Calculated properties

formula	case	theory	remark	result
hydroxylated m-HfO₂(-111) slab with 2.3 singly coordinated and 2.3 bridge-bonded OH groups per nm² of surface	O atom (bonded to Mo) of intact adsorbed MoO2Cl2, coverage 0.76 per nm²	r²SCAN ΔSCF on r²SCAN+rVV10 geometries	its lab check passed, but had no case like this	O 1s core ionization energy (relative to the vacuum level of the surface with no adsorbate, calibrated using one experimental peak) 535.96 eV; XPS chemical shift of O 1s from the substrate component 0.75 eV; O 1s initial-state shift vs. the substrate line 1.12 eV; relaxation contribution to the O 1s chemical shift with respect to the substrate peak -0.37 eV
N_Si defect 1.6 Å beneath the Ni/Si-terminated (010) surface of NiSi	axes b < a < c, N relaxes off the site	rev-vdW-DF2	this method missed its lab check on pure metals; metastable, as a structure with a displaced host atom lies lower	substitution energy of N for Si (N referenced to gas-phase NH₃ minus 3/2 H₂, Si to solid Si) 2.23 eV; segregation energy ΔE_seg referenced to a like site 5.0 Å beneath the surface (negative values favour this site) -1.49 eV